Calculated properties

[GGA-PBEsol] CuRh2Pd2 in Cmcm, orthorhombic: bulk modulus = 228 GPa
[PET-OMat-S (machine-learned potential)] Pd8Hf in I4/mmm, tetragonal: bulk modulus = 163 GPa
[GGA-PBEsol] TaBiO4 in P2/c, monoclinic: bulk modulus = 128 GPa
[r²SCAN] PdSrBr6 in R-3, rhombohedral: bulk modulus = 24 GPa
[EAM (force field)] Pt5Co3 in P4/mmm, tetragonal: bulk modulus = 252 GPa
[r²SCAN] Sc4CoCu3 in P4/mmm: bulk modulus = 96 GPa
[GGA-PBEsol] PdSc in Cmmm, orthorhombic (remark: doubtful: it relaxed to a cell whose proportions differ from the given one's by over 8%): bulk modulus = 124 GPa
[GGA-PBEsol] Ga3NP2 in P3m1, trigonal: bulk modulus = 99 GPa